DFT results

When rhombohedral BaSiF6 [R-3m, rhombohedral] (uniaxial strain ∥ [0001]: +3%, transverse dimensions constant) is calculated with PET-MAD-S 1.6 (machine-learned potential), the lowest ω_opt(Γ) (< 0 if imaginary) is -37.76 cm-1.
We ran PET-MAD-S 1.6+D3(BJ) (machine-learned potential) on cubic YPdP [F-43m, cubic] and found that its isotropic shear modulus μ (Hill approximation) is 27.79 GPa, its VRH-averaged elastic modulus E is 78.49 GPa, its elastic stiffness constant C11 is 174.0 GPa, its elastic stiffness constant C12 is 135.7 GPa, its elastic stiffness constant C44 is 35.68 GPa and its polycrystalline Poisson's ratio ν (Hill average) is 0.412.
When HfSnO4 [I-4m2] (-0.8% biaxial strain in the (110) plane) is calculated with hybrid DFT (HSE06), the calculated minimum direct band gap is 5.254 eV.
We ran DFT (r2SCAN) on tetragonal Ti2PdAl8 [P4/mmm, tetragonal] and found that its ab-plane electron-phonon resistivity at 300 K is 26.73 μΩ cm, its phonon-limited resistivity along the c axis at 300 K is 54.31 μΩ cm, its electron-phonon coupling constant λ is 0.448 and its electronic MFP λe (T = 300 K) is 5.144 nm.
When rhombohedral La2YAlO6 [R-3, rhombohedral] is calculated with DFT (PBEsol), the elastic stiffness constant C13 is 91.12 GPa, the elastic stiffness constant C33 is 252.3 GPa, the elastic stiffness constant C44 is 37.75 GPa, the polycrystalline Poisson's ratio ν (Hill average) is 0.354, the aggregate compressional wave velocity VP is 5.929 km s⁻¹ and the transverse wave speed cT in a polycrystalline solid is 2.821 km s⁻¹.
When tetragonal Pd2PtAu [P4/mmm, tetragonal] is calculated with PBEsol+DMFT, the largest paramagnetic-state d-shell local moment at long times is 0.085 μ_B, the max. instantaneous d moment is 0.719 μ_B and the quasiparticle mass enhancement is 1.081.
We ran PET-OMAD-S (machine-learned potential) on hexagonal YRuAl [P-6m2, hexagonal] and found that its lowest ω_opt(Γ) (< 0 if imaginary) is 103.6 cm-1.
When cubic Ba2ScSnO6 [Fm-3m, cubic] is calculated with DFT (PBEsol), the bulk elastic modulus is 139 GPa.